Simulation summary

crystal & space group & method & calculated VBM–CBM gap [eV] \\
\hline
Cd3SSe2 & I-4m2 & HSE06@PBE & 1.4 \\
Cs3Sr & Pm-3m & optB88-vdW & 0.0 \\